Formula, Space group, System, Theory, Remark, Result
2H-WSe2, P63/mmc, -, r2SCAN, -, conduction-band effective mass 0.51 m0
hexagonal YHg₃, P6₃/mmc, -, "r2SCAN+rVV10, from the Fermi surface", -, ⟨ω_p⟩ 5.13 eV
TlNbOF4, C2, -, r2SCAN+rVV10, -, E_f -3.0 eV/atom
orthorhombic CsLiHf₂S₅, Cmcm, -, r2SCAN+rVV10, -, wavenumber of the lowest optical phonon at the Γ point 37 cm^-1; ω_max(Γ) with LO–TO splitting 517 cm^-1
cubic Ca₃LaPd₄, Im-3m, -, r2SCAN, -, fully quasi-harmonic mean linear thermal expansivity at T = 300 K computed with r2SCAN 20.7 ppm/°C; fraction of the positive contribution to thermal expansion canceled by modes with negative Grüneisen parameters at 300 K (r2SCAN) 0.0 %
tetragonal LiAgBr₂, P-4m2, -, r2SCAN+rVV10, -, total magnetic moment per atom 0.0 μB/atom
rhombohedral CaLaN₂H, R3m, -, r2SCAN+rVV10, without LO-TO splitting, highest phonon wavenumber at q = 0 (without LO–TO splitting) 3241 cm^-1
orthorhombic MgCuGe, Pnma, -, r2SCAN+rVV10, -, width of the energy window where the principal components of Re ε differ in sign 0.00 eV; chroma in the L*a*b* color space 7; perceptual lightness L* 73; redness (a*) 5; b* component in CIE L*a*b* color space -5; lowest plasma energy ħω_p over all polarisations 4.07 eV
CsLaZr2O6, Pmc21, temperature: 300, Boltzmann equation in PBEsol, -, "mean κ_L at 300 K (BTE, PBEsol) 2.28 W/(m K); PBEsol Boltzmann-transport lattice thermal conductivity κ_l along the lowest-κ direction at 300 K 1.95 W/(m K); PBEsol-BTE phonon thermal conductivity anisotropy factor (maximum/minimum) at T = 300 K 1.33; mean relative phonon linewidth at 300 K (BTE, PBEsol) 4.8 %; coherence fraction κ_C/κ_L at 300 K (PBEsol, BTE) 28 %"
triclinic CsHIF₇, P-1, -, HSE06, -, computed energy band gap 6.4 eV
rhombohedral Cs₂Cd(SeO₃)₂, R-3m, -, r2SCAN, -, ρ 5.09 g/cm³; ΔE vs. competing phases -25 meV per atom; cohesive energy per atom 3.63 eV/atom
CeTh2O4S2, I4/mmm, temperature: 300, PBEsol, -, "largest eigenvalue of the κ_l tensor at 300 K (Peierls–Boltzmann equation, DFT-PBEsol) 12.43 W/(m K); phonon thermal conductivity κ_ph in the direction of poorest heat conduction at 300 K calculated with PBEsol 5.40 W/(m K); PBEsol ratio of κ_ph along the most conductive direction to κ_ph along the least conductive at 300 K 2.3; PBEsol-BTE mean phonon thermal conductivity at 300 K neglecting phonon-isotope scattering 10.12 W/(m K); mean relative phonon linewidth at 300 K (BTE, PBEsol) 1.5 %; phonon mean free path at 50% cumulative lattice thermal conductivity at 300 K (BTE, PBEsol) 44.8 nm"
orthorhombic RbLuHgSe₃, Cmcm, -, r2SCAN+rVV10, -, total magnetic moment per atom 0.0 μB/atom
tetragonal BaHF, P4/nmm, -, r2SCAN+rVV10, -, highest zone-centre vibrational wavenumber excluding the longitudinal-optical (LO) shift 1037 cm^-1; position of the strongest IR band 768 cm^-1; fraction of the total IR intensity in the strongest line 59 %; I_IR of the most intense line 1792 km/mol per formula unit; volume-normalised total infrared band strength 58.65 km/mol per Å³
orthorhombic K₄CaZnTe₄, I222, -, r2SCAN, -, total magnetic moment per atom 0.0 μB/atom
Li3Ti2O5, C2/m, "wavelength: 633, thickness: 200", PBEsol, -, b* component in CIE L*a*b* color space -3; chroma in the L*a*b* color space 8; integrated solar absorptance A_sol of an optically flat surface 70 %; daylight transmittance at a film thickness of 200 nm 22 %; width of the energy window where the principal components of Re ε differ in sign 1.10 eV; variation of reflectance R with polarisation at 633 nm 19 points